Compound; Symmetry; Theory; Result
Zr4CoBi2; I4/mcm; r2SCAN+rVV10; "density 8.75 g/cm³; energy above competing phases 25 meV/atom; cohesive energy 5.26 eV/atom; states at Fermi level 0.46 per eV per atom"
CuHgAuSnTe4; I-4; r2SCAN+rVV10; volume 31.1 Å³ per atom